First-principles data

NaLaIn2Cl6 (R3, #146) was studied in r2SCAN+SOC, where its hole effective mass (harmonic mean over directions) equals 3.418 m_0.